DFT results

zinc-blende carborundum, Al_Si
functional: r2SCAN with HSE06 band edges
remark: this method missed its lab check
highest stable charge state: 0.00 e
lower end of the stable charge-state range: -1 e

amorphous SiO2 with 4.1 Si-CH3 per nm², In atom (in C2H6In; bonded to 2 C, and to O of the surface) of reacted InMe3 (split into C2H6In (on O) and CH3 (on Si)), coverage 0.69 per nm²
functional: r2SCAN+rVV10
remark: one small patch, and a learned potential made the glass; other products may be lower
bond distance R(In–C): 2.14 Å
In(adsorbate)-O(surface) bond distance: 2.04 Å
height z (z = 0 at the top heavy atom of the adsorbate-free surface): -0.7 Å